Simulation summary

[r²SCAN+rVV10] La0.767Sn0.233Te (space group Fm-3m), randomly mixed alloy (remark: The cell didn't keep the structure that is given, since its atoms moved up to 1.5 Å from their sites, so its values are those of a distorted form): avg. interatomic distance for bonded Sn–Te pairs = 3.42 Å, avg. interatomic distance for bonded La–Te pairs = 3.27 Å